MACE-MPA-0 (machine-learned potential) run on SnSrNb2O6 in P4/mmm finished: modulus of rigidity (Hill average) = 50.87 GPa, VRH-averaged elastic modulus E = 139.8 GPa, C11 = 326.7 GPa, C12 = 117.6 GPa, C13 = 119.2 GPa, C33 = 293.6 GPa
MACE-MPA-0 (machine-learned potential) run on GeHfO3 in Amm2 finished: lowest optical phonon frequency at Γ (imaginary shown as negative) = -239.3 cm⁻¹